* AgIrCa4 (space group C2/c): DFT (r2SCAN) optical reflectivity R at 450 nm 46 %, optical reflectivity R at 550 nm 56 %, optical reflectivity R at 633 nm 59 %, optical reflectivity R at 650 nm 60 %
* Ca2Ag3RuO6 (space group C2/m): DFT (r2SCAN) band gap pressure coefficient -6.5 meV/GPa, theoretical slope of E_g versus the natural logarithm of volume 0.63 eV, theoretical derivative of the smallest direct gap with respect to ln V 0.63 eV, d(log moment)/d(log volume) 0.16, inverse volume compressibility 95.6 GPa
* Sr3InGa (space group Cmcm): DFT (r2SCAN) total magnetic moment per atom 0.00 μB per atom
* Am2Ta2O7 (space group Fd-3m): DFT (r2SCAN) magnitude of the Am spin magnetic moment with spin-orbit coupling 5.62 μ_B, total spin magnetic moment with spin-orbit coupling 13.60 μB per formula unit
* NiBi (nickel bismuthide) (space group Cmcm): DFT (r2SCAN) average volume per atom 18.7 Å^3/atom
* Bi3Te4O10Cl5 (space group C2/m): r2SCAN+rVV10 second-order elastic constant C11 84.2 GPa, second-order elastic constant C12 34.2 GPa, second-order elastic constant C13 24.3 GPa, second-order elastic constant C22 125 GPa, second-order elastic constant C23 19.9 GPa, second-order elastic constant C33 93.5 GPa
* C9H8Cl3NO2 (space group P-1): r2SCAN+rVV10 second-order elastic constant C11 21.9 GPa, second-order elastic constant C12 10.6 GPa, second-order elastic constant C13 11.2 GPa, second-order elastic constant C22 17.3 GPa, second-order elastic constant C23 5.8 GPa, second-order elastic constant C33 25.0 GPa
* Gd2Co17 (space group R-3m): DFT (r2SCAN) formation energy from the elements -0.06 eV atom⁻¹